DFT results

compound, system, theory, remark, result
Ta(NH2)F5* dissociation to Ta(NH)F5* + H* over ε-TaN(10-11) with N termination, -, harmonic transition-state theory on optB88-vdW//rev-vdW-DF2, "the same calculation in rev-vdW-DF2 missed its lab check on barriers; a bond is so stretched that an adsorbate may be little more than its pieces; the barrier may be far too high, as the path may not begin at the reactant's lowest pose; further bonds break past the saddle", lg(k_fwd/s⁻¹) at 200 °C -2.9; lg(k_fwd/s⁻¹) at 300 °C 0.1; lg(k_fwd/s⁻¹) at 400 °C 2.2
surface reaction SiH4(a) → SiH3(a) + H(a) on the Si termination of CoSi2(111) in the presence of 16.1 preadsorbed Si atoms per nm², supercell area of 1.12 nm², harmonic transition-state theory on r2SCAN+rVV10//rev-vdW-DF2, the same calculation in rev-vdW-DF2 missed its lab check on clean surfaces' barriers, "lg(k_fwd/s⁻¹) at 200 °C 6.5; lg(k_fwd/s⁻¹) at 300 °C 7.3; lg(k_fwd/s⁻¹) at 400 °C 7.9; common logarithm of the rate constant of the back reaction in s⁻¹ per site, at 300 °C and unit coverages -1.5; common logarithm of the reaction probability per molecule striking the surface from the gas at 300 °C -4.7"
the reaction Al(CH3CH(CH2)CH3)2(dmap)* → Al(CH3CH(CH2)CH3)(dmap)* + CH3CH(CH2)CH3* on Al/Ni-terminated NiAl(110), dmap: 1-dimethylamino-2-propoxide, harmonic transition-state theory on rev-vdW-DF2, this method missed its lab check on barriers, "lg(k_fwd/s⁻¹) at 200 °C 7.5; lg(k_fwd/s⁻¹) at 300 °C 8.4; lg(k_fwd/s⁻¹) at 400 °C 9.0; common logarithm of the rate constant of the back reaction in s⁻¹ per site, at 300 °C and unit coverages 7.3; common logarithm of the reaction probability per molecule striking the surface from the gas at 300 °C 0.0"
the reaction cyclo[CCCH2CH2CCCH2CH]* + O* → cyclo[CCCH2CHCCCHCH2]* + OH* on Ir(211), -, harmonic transition-state theory on optB88-vdW//rev-vdW-DF2, the same calculation in rev-vdW-DF2 missed its lab check on barriers, "log10(kf/s⁻¹) at 200 °C, per site at unit coverages -3.9; log10(kf/s⁻¹) at 300 °C, per site at unit coverages -0.9; log10(kf/s⁻¹) at 400 °C, per site at unit coverages 1.2; common logarithm of the rate constant of the back reaction in s⁻¹ per site, at 300 °C and unit coverages 0.0"
reaction WHCl5* + H* → WCl5* + H2* on the W(110) surface, -, harmonic transition-state theory on rev-vdW-DF2, "this method missed its lab check on barriers; a pose with a barely broken bond is lower; only an estimate, as no saddle converged", "log10(kf/s⁻¹) at 200 °C, per site at unit coverages -4.7; log10(kf/s⁻¹) at 300 °C, per site at unit coverages -1.7; log10(kf/s⁻¹) at 400 °C, per site at unit coverages 0.4"
CH2CCHC(CH2)O_ad → CH2C(O)CHCCH_ad + H_ad on the (010) facet of ScSi terminated by both Sc and Si (axis lengths c < a < b), -, harmonic transition-state theory on optB88-vdW//rev-vdW-DF2, the same calculation in rev-vdW-DF2 missed its lab check on barriers, "lg(k_fwd/s⁻¹) at 200 °C 1.1; lg(k_fwd/s⁻¹) at 300 °C 3.1; lg(k_fwd/s⁻¹) at 400 °C 4.5; common logarithm of the rate constant of the back reaction in s⁻¹ per site, at 300 °C and unit coverages 3.2"
decomposition of chemisorbed or physisorbed Ti(NH3)F to surface-bound Ti(NH2)F and H on N/Ti-terminated TiN(100), -, harmonic transition-state theory on rev-vdW-DF2, this method missed its lab check on barriers, "lg(k_fwd/s⁻¹) at 200 °C 8.8; lg(k_fwd/s⁻¹) at 300 °C 9.4; lg(k_fwd/s⁻¹) at 400 °C 9.8; common logarithm of the rate constant of the back reaction in s⁻¹ per site, at 300 °C and unit coverages 1.9"
reaction Ru(C6H6)(chd)* → Ru(chd)* + C6H6* on Ru(0001) precovered with 1.3 chd per nm², "1.59 nm² cell, chd: 1,3-cyclohexadiene", harmonic transition-state theory on RPBE//rev-vdW-DF2, "the search may have missed a lower arrangement of the layer; the path may rise further; only an estimate, as no saddle converged; may be too fast, as any rise to the separated fragments isn't counted; the reactant is unbound in this method, so this means little", lg(k_fwd/s⁻¹) at 200 °C 0.0; lg(k_fwd/s⁻¹) at 300 °C 2.2; lg(k_fwd/s⁻¹) at 400 °C 3.8
CH2CCH2* → CH2C* + CH2* on Si-terminated tetragonal WSi2(112), -, harmonic transition-state theory on rev-vdW-DF2, this method missed its lab check on barriers; the surface itself rearranges, "lg(k_fwd/s⁻¹) at 200 °C 5.8; lg(k_fwd/s⁻¹) at 300 °C 7.0; lg(k_fwd/s⁻¹) at 400 °C 7.9; common logarithm of the rate constant of the back reaction in s⁻¹ per site, at 300 °C and unit coverages 6.3; common logarithm of the reaction probability per molecule striking the surface from the gas at 300 °C 0.0"
SiN(CH3)2_ads + H_ads -> HN(CH3)2_ads + Si_ads on NiSi(111) (mixed Ni/Si-terminated), -, harmonic transition-state theory on RPBE//rev-vdW-DF2, "the saddle is only one stage's, and another may be higher; a much lower path may exist; DFT didn't follow the whole path", "log10(kf/s⁻¹) at 200 °C, per site at unit coverages -4.3; log10(kf/s⁻¹) at 300 °C, per site at unit coverages -1.1; log10(kf/s⁻¹) at 400 °C, per site at unit coverages 1.2; common logarithm of the rate constant of the back reaction in s⁻¹ per site, at 300 °C and unit coverages -1.8"
surface reaction Si(CH3)2(OH)_ads → Si(CH3)(OH)_ads + CH3_ads over Mo(110), -, harmonic transition-state theory on RPBE//rev-vdW-DF2, -, "lg(k_fwd/s⁻¹) at 200 °C 5.4; lg(k_fwd/s⁻¹) at 300 °C 6.7; lg(k_fwd/s⁻¹) at 400 °C 7.6; common logarithm of the rate constant of the back reaction in s⁻¹ per site, at 300 °C and unit coverages 4.7"
"SiClF2_ad → SiClF_ad + F_ad on PtSi (011) (Si-terminated, axes b < a < c)", -, harmonic transition-state theory on r2SCAN+rVV10//rev-vdW-DF2, the same calculation in rev-vdW-DF2 missed its lab check on barriers, "lg(k_fwd/s⁻¹) at 200 °C 4.9; lg(k_fwd/s⁻¹) at 300 °C 6.3; lg(k_fwd/s⁻¹) at 400 °C 7.2; common logarithm of the rate constant of the back reaction in s⁻¹ per site, at 300 °C and unit coverages 4.8"
surface reaction CHCHC(O)CHCCHC_ads → CCHCCHCO_ads + C2H2_ads over Ni(111), -, harmonic transition-state theory on optB88-vdW//rev-vdW-DF2, the same calculation in rev-vdW-DF2 missed its lab check on barriers, "lg(k_fwd/s⁻¹) at 200 °C 6.8; lg(k_fwd/s⁻¹) at 300 °C 7.9; lg(k_fwd/s⁻¹) at 400 °C 8.7; common logarithm of the rate constant of the back reaction in s⁻¹ per site, at 300 °C and unit coverages 3.8"
the reaction dmap* → CH3N(CH3)CH2C(CH3)O* + H* on Al-terminated θ-CuAl2(001), dmap: 1-dimethylamino-2-propoxide, harmonic transition-state theory on RPBE//rev-vdW-DF2, the saddle has no imaginary mode on a rigid slab, "lg(k_fwd/s⁻¹) at 200 °C -4.0; lg(k_fwd/s⁻¹) at 300 °C -1.0; lg(k_fwd/s⁻¹) at 400 °C 1.1; common logarithm of the rate constant of the back reaction in s⁻¹ per site, at 300 °C and unit coverages 1.7"
elementary step MoO(OH)Br2* + * → MoOBr2* + OH* on Si-terminated Mo3Si(110), -, harmonic transition-state theory on rev-vdW-DF2, this method missed its lab check on barriers, "lg(k_fwd/s⁻¹) at 200 °C 9.7; lg(k_fwd/s⁻¹) at 300 °C 10.3; lg(k_fwd/s⁻¹) at 400 °C 10.7; common logarithm of the rate constant of the back reaction in s⁻¹ per site, at 300 °C and unit coverages 8.7"
the reaction cyclo[CH(SiH3)CHCHCHCH]* → cyclo[CH(SiH2)CHCHCHCH]* + H* on Si-terminated C54-TiSi2(111), -, harmonic transition-state theory on r2SCAN+rVV10//rev-vdW-DF2, the same calculation in rev-vdW-DF2 missed its lab check on barriers, "lg(k_fwd/s⁻¹) at 200 °C 11.5; lg(k_fwd/s⁻¹) at 300 °C 11.6; lg(k_fwd/s⁻¹) at 400 °C 11.7; common logarithm of the rate constant of the back reaction in s⁻¹ per site, at 300 °C and unit coverages 8.8; common logarithm of the reaction probability per molecule striking the surface from the gas at 300 °C -0.2"
the reaction CHCHCHCHCHC* → CHCHCHCHC* + CH* on Al-terminated γ-TiAl(110), -, harmonic transition-state theory on optB88-vdW//rev-vdW-DF2, the same calculation in rev-vdW-DF2 missed its lab check on barriers, "lg(k_fwd/s⁻¹) at 200 °C 6.8; lg(k_fwd/s⁻¹) at 300 °C 7.9; lg(k_fwd/s⁻¹) at 400 °C 8.7; common logarithm of the rate constant of the back reaction in s⁻¹ per site, at 300 °C and unit coverages -0.5"
the reaction AlH(CH3)2* + RhCl(CO)2* → AlH(CH3)2Cl* + Rh(CO)2* on Al/Rh-terminated RhAl(110), -, harmonic transition-state theory on rev-vdW-DF2, "this method missed its lab check on barriers; a bond is so stretched that an adsorbate may be little more than its pieces; the barrier may be far too high, as the path may not begin at the reactant's lowest pose", "log10(kf/s⁻¹) at 200 °C, per site at unit coverages 9.0; log10(kf/s⁻¹) at 300 °C, per site at unit coverages 9.7; log10(kf/s⁻¹) at 400 °C, per site at unit coverages 10.3; common logarithm of the rate constant of the back reaction in s⁻¹ per site, at 300 °C and unit coverages 3.6"
reaction CpH* → (Cp)* + H* on Ru/Si-terminated CsCl-type RuSi(110), -, harmonic transition-state theory on rev-vdW-DF2, this method missed its lab check on barriers, "lg(k_fwd/s⁻¹) at 200 °C 4.0; lg(k_fwd/s⁻¹) at 300 °C 5.7; lg(k_fwd/s⁻¹) at 400 °C 7.0; common logarithm of the rate constant of the back reaction in s⁻¹ per site, at 300 °C and unit coverages 6.8; common logarithm of the reaction probability per molecule striking the surface from the gas at 300 °C -0.7"
surface reaction SiI(CH3)3_ads → SiI(CH3)2_ads + CH3_ads over Cu(111), -, harmonic transition-state theory on optB88-vdW//rev-vdW-DF2, "the same calculation in rev-vdW-DF2 missed its lab check on barriers; only an estimate, as no saddle converged", lg(k_fwd/s⁻¹) at 200 °C 0.0; lg(k_fwd/s⁻¹) at 300 °C 2.0; lg(k_fwd/s⁻¹) at 400 °C 3.4; common logarithm of the reaction probability per molecule striking the surface from the gas at 300 °C -7.7
IrI* → Ir* + I* on the Si-terminated IrSi(011) surface (b < a < c setting), -, harmonic transition-state theory on optB88-vdW//rev-vdW-DF2, the same calculation in rev-vdW-DF2 missed its lab check on barriers, "lg(k_fwd/s⁻¹) at 200 °C 6.9; lg(k_fwd/s⁻¹) at 300 °C 7.8; lg(k_fwd/s⁻¹) at 400 °C 8.5; common logarithm of the rate constant of the back reaction in s⁻¹ per site, at 300 °C and unit coverages 12.4"
reaction Ni(CH2CHCH)* → Ni* + CH2CHCH* on Ni-terminated δ-Ni2Si(100) (axes b < a < c), -, harmonic transition-state theory on optB88-vdW//rev-vdW-DF2, the same calculation in rev-vdW-DF2 missed its lab check on barriers; the saddle has no imaginary mode on a rigid slab, "lg(k_fwd/s⁻¹) at 200 °C 9.1; lg(k_fwd/s⁻¹) at 300 °C 9.8; lg(k_fwd/s⁻¹) at 400 °C 10.3; common logarithm of the rate constant of the back reaction in s⁻¹ per site, at 300 °C and unit coverages 10.3"
decomposition of surface-bound AlCl3 to surface-bound AlCl2 and chlorine adatom on Rh(211), -, harmonic transition-state theory on RPBE//rev-vdW-DF2, it probably has a faster way to split, "lg(k_fwd/s⁻¹) at 200 °C 12.2; lg(k_fwd/s⁻¹) at 300 °C 12.2; lg(k_fwd/s⁻¹) at 400 °C 12.3; common logarithm of the rate constant of the back reaction in s⁻¹ per site, at 300 °C and unit coverages 8.2; common logarithm of the reaction probability per molecule striking the surface from the gas at 300 °C 0.0"
the reaction Al(C2H5)2I* → Al(C2H5)I* + C2H5* on Al/Sc-terminated Al3Sc(111), -, harmonic transition-state theory on RPBE//rev-vdW-DF2, an adsorbate has partly split, lg(k_fwd/s⁻¹) at 200 °C 4.5; lg(k_fwd/s⁻¹) at 300 °C 5.9; lg(k_fwd/s⁻¹) at 400 °C 6.8